Calculated properties

Li3Ca2PaS6 (C2/m)
functional: DFT (r2SCAN)
elastic stiffness C46: -8.1 GPa